Calculated properties

HSE06 predicts that monoclinic GdSbO4 (No. 13) has a formation energy of -2.38 eV/atom. vdW-DF2 gives monoclinic Mg6Tl3InGa6 intermetallic (No. 5) (remark: doubtful: it includes the strain energy of another functional's geometry) a formation energy of 0.09 eV/atom.